First-principles data

DFT (LDA) gives the (100) surface of SrCaTe4 (P4/nbm) (3.4 Å film) an electron affinity of 4.01 eV.